Simulation summary

When the fourth transition state for breaking the Si-O bond of SiF3-OSi(OH)3 by HF2⁻ in water, with SiF3-OSi(OH)3 as a cluster model of SiO2 (6 further explicit waters, etchant at 1 mol/L, associative path; at this point: Si-O breaks) is calculated with B3LYP-D4/C-PCM, the length of the Si–O bond to the leaving group is 3.101 Å and the imaginary frequency magnitude is 41 cm^-1. We ran B3LYP-D4/C-PCM on the second intermediate in the aqueous cleavage of the Si-O bond of Si(OH)3-OSi(NH2)3 (a cluster model of silicon oxynitride) by water (3 further explicit waters, in pure water, associative path; at this point: adduct) and found that its length of the Si–O bond to the leaving group is 1.809 Å. When the 2nd TS of Si-O scission in SiO2 wet etching (etchant H3PO4, water solvent, cluster model Si(OSiH3)F2-OSiH3) (6 further explicit waters, etchant at 1 mol/L, associative path; at this point: 3 H transfers) is calculated with B3LYP-D4/C-PCM, the length of the Si–O bond to the leaving group is 1.806 Å and the imaginary frequency magnitude is 396 cm^-1. When the second transition state in the aqueous cleavage of the Si-O bond of Si(OH)3-OSi(OH)3 (a cluster model of SiO2) by H3PO4 (4 further explicit waters, etchant at 1 mol/L, associative path; at this point: Si-O breaks and 4 H transfers) is calculated with B3LYP-D4/C-PCM, the length of the Si–O bond to the leaving group is 1.923 Å and the imaginary frequency magnitude is 592 cm^-1. When the first intermediate in the aqueous cleavage of the Si-O bond of SiF3-OZr(OH)3 (a cluster model of a silicate of Zr) by HF with H3O⁺ (3 further explicit waters, etchant at 1 mol/L, its parts already together, associative path; at this point: adduct) is calculated with B3LYP-D4/C-PCM, the length of the Si–O bond to the leaving group is 1.635 Å. We ran B3LYP-D4/C-PCM on the third transition state in the aqueous cleavage of the Si-O bond of Si(OH)F2-OH by two HF (3 further explicit waters, etchant at 1 mol/L, its parts already together, associative path; at this point: Si-O breaks) and found that its length of the Si–O bond to the leaving group is 2.215 Å and its imaginary frequency magnitude is 114 cm^-1. When the fifth intermediate in the aqueous cleavage of the Si-O bond of SiF3-OSi(OH)3 (a cluster model of SiO2) by OH⁻ (6 further explicit waters, etchant at 1 mol/L, associative path; at this point: adduct) is calculated with B3LYP-D4/C-PCM, the length of the Si–O bond to the leaving group is 2.116 Å. We ran B3LYP-D4/C-PCM on TS1 for Si–O bond cleavage in Si(OSiH3)F2-OSiH3 (SiO2 cluster model) by aqueous HF2⁻ (1 further explicit water, etchant at 1 mol/L, associative path; at this point: Si-F forms) and found that its length of the Si–O bond to the leaving group is 1.612 Å, its imaginary frequency magnitude is 152 cm^-1, its length of the forming Si–F bond is 2.280 Å and its angle θ between the incipient bond and the bond to the leaving group (LG) is 81 deg. When the second transition state in the aqueous cleavage of the Si-O bond of Si(OH)2-O in the ring Si(OH)2O(SiH2O)4 (a cluster model of SiO2) by H3PO4 with H3O⁺ (3 further explicit waters, etchant at 1 mol/L, its parts already together, associative path; at this point: H transfer) is calculated with B3LYP-D4/C-PCM, the length of the Si–O bond to the leaving group is 1.857 Å and the imaginary frequency magnitude is 559 cm^-1. When the gas-phase protolysis of SiH2(N(CH3)2)(OH) with H2O to SiH(N(CH3)2)(OH)2 + H2 is calculated with ωB97X-D3(BJ), the r_Si–O (new bond in product 1) is 1.64 Å, the Mayer bond order between the newly bonded Si and O atoms in the first product is 1.25, the q_Hirshfeld(Si) in product 1 is 0.47 e, the interatomic distance for the second product's new H-H bond is 0.76 Å and the Mayer bond order of the new H-H bond in the second product is 1.00. When the second transition state in the aqueous cleavage of the Si-O bond of Si(OH)3-OAs(OH)2 (a cluster model of arsenic-doped oxide) by two HF (3 further explicit waters, etchant at 1 mol/L, its parts already together, associative path; at this point: 2 H transfers) is calculated with B3LYP-D4/C-PCM, the length of the Si–O bond to the leaving group is 1.794 Å and the imaginary frequency magnitude is 636 cm^-1. When Int-2 in the breaking of the silicon–oxygen bond of Si(OH)F2–OSi(OH)3 (cluster model for SiO2) by aqueous OH⁻ with N(CH3)4⁺ (3 further explicit waters, etchant at 1 mol/L, its parts already together, associative path; at this point: adduct) is calculated with B3LYP-D4/C-PCM, the length of the Si–O bond to the leaving group is 1.664 Å. We ran B3LYP-D4/C-PCM on the first transition state in the aqueous cleavage of the Si-O bond of Si(OH)3-OC(O)CH3 (a cluster model of deposited SiO2) by HF2⁻ (3 further explicit waters, etchant at 1 mol/L, associative path; at this point: Si-F forms and H transfer) and found that its length of the Si–O bond to the leaving group is 1.751 Å, its imaginary frequency magnitude is 172 cm^-1, its length of the forming Si–F bond is 2.135 Å and its angle θ between the incipient bond and the bond to the leaving group (LG) is 173 deg. When the second intermediate in the aqueous cleavage of the Si-O bond of Si(OH)3-OSi(OH)3 (a cluster model of SiO2) by HF (1 further explicit water, etchant at 1 mol/L, associative path; at this point: adduct) is calculated with B3LYP-D4/C-PCM, the length of the Si–O bond to the leaving group is 1.648 Å, the new-bond length d(Si–F) is 1.693 Å and the ∠(new ligand–central atom–leaving group) is 95 deg.